{"formula": "Cs2RbGaBi2", "sg": "Ibam", "xc": "r2SCAN+rVV10", "calculated spin-orbit-corrected direct band-gap energy [eV]": 0.14}
{"formula": "K3TeO4F", "sg": "P-43m", "xc": "DFT (r2SCAN)", "m_e* (DOS) [m₀]": 0.78, "300 K effective density of conduction-band states N_C [per cm³]": 1.7e+19, "CB1–CB2 separation [eV]": 3.54, "valence-band hole effective mass [m₀]": 10, "m*_DOS,h [m₀]": 34, "N_V (300 K) [per cm³]": 4.9e+21}